With r²SCAN, we obtain for Mg on Al's site in α-Al2O3 (R-3c) (charge -1, atom: Al with 6 O at 1.89 to 1.93 Å, 2.7 Å from the defect) a Bader charge of Al (ground state) of 2.51 e and a change in the Bader charge of Al (from the perfect crystal) of 0.00 e.